Computed values

Al16PbSr7Si16O64 [P-3]; r2SCAN; cell volume per atom 14 A^3/atom